the molybdenum vanadium oxide Mo3VO8 in No. 25 was studied in DFT-PBEsol, where its net moment equals 0.1 μB per atom.